crystal	case	functional	remark	enthalpy at 298 K with respect to the infinitely separated reactants [kJ mol⁻¹]
product complex for the gas-phase ligand-exchange reaction MoO2Br2 + Al(C2H5)3 → MoO2(C2H5)Br + Al(C2H5)2Br	multiplicity: singlet	PW6B95-D3(BJ)//ωB97X-D3(BJ)	not checked against measurements	-175.8
product adduct of the vapor-phase abstraction step RhF6 + H → RhF5 + HF	on the triplet surface	ωB97M-V//ωB97X-D3(BJ)	not checked against measurements	-489.2
the reactant complex of the gas-phase abstraction WF6 + CH3 → WF5 + CH3F	doublet	PW6B95-D3(BJ)//ωB97X-D3(BJ)	not checked against measurements; strong spin-orbit coupling is left out	-1.0
the product complex of the gas-phase abstraction MoCl4 + CH3 → MoCl3 + CH3Cl	quartet	PBE0-D3(BJ)//ωB97X-D3(BJ)	not checked against measurements	-43.7